| formula | symmetry | case | method | remark | result |
|---|---|---|---|---|---|
| Dy2NCl3 | Pbcn | - | r2SCAN meta-GGA | - | electronic contribution to the dielectric constant from r2SCAN 4.09 |
| Ba7Ru4O15Cl2 | R-3m | - | r2SCAN meta-GGA | - | shear modulus G 29 GPa; Young's modulus 75 GPa |
| Cs4Pt3O9Te2 | P31m | - | r2SCAN+rVV10 | - | net magnetization 0.0 Bohr magnetons per atom |
| ScAg3Sb2S6(11-26) | R3 | - | r2SCAN+rVV10 | perhaps lowered by a distortion | surface energy per unit area 0.4 J/m^2 |
| Ta2HfB2C2 | P-6m2 | - | GGA-PBEsol | - | bulk elastic modulus 305 GPa |
| Ti7C6 | R-3m | (0001) surface | r2SCAN meta-GGA | - | surface energy per unit area 1.6 J/m^2 |
| Co5Si | P63/mmc | - | r2SCAN meta-GGA | - | ΔHf -0.1 eV/atom |
| MgNi2B2O6(101) | Pnnm | - | r2SCAN+U | - | surface energy per unit area 0.9 J/m^2 |
| SnK3BS5 | P-1 | - | r2SCAN+rVV10 | - | net magnetization 0.0 Bohr magnetons per atom |
| Ti3KN4 | P63/mmc | - | r2SCAN meta-GGA | - | crystallographic density Dx 4.45 g/cm3; E_coh per atom 5.79 eV/atom; density of states at the Fermi level 0.30 per eV per atom |
| delafossite CuScO2 | R-3m | - | the study of doping limits (r2SCAN, against HSE06's band edges) | - | p-type doping limit relative to the valence band maximum -0.48 eV; n-type Fermi-level pinning position below the conduction band edge 1.66 eV |
| Cu2Zr2GeSi | I4mm | - | r2SCAN meta-GGA | - | crystallographic density Dx 7.12 g/cm3; energy relative to competing phases 3 meV atom⁻¹; E_coh per atom 5.29 eV/atom; density of states at the Fermi level 0.28 per eV per atom |